At the r²SCAN level, the (211) surface of θ-CuAl2 (I4/mcm) shows an E_surf of 1.2 J m⁻². According to r²SCAN, a CuMnVO4(100) slab (Cmcm, #63) has an E_surf of 0.6 J m⁻². According to r²SCAN, a Ti2NbPd(331) slab (Fm-3m, #225) has an E_surf of 2.2 J m⁻². At the r²SCAN+rVV10 level, an In2AlN3(102) slab (I-4m2, #119) (remark: may be polar) shows an E_surf of 2.4 J m⁻².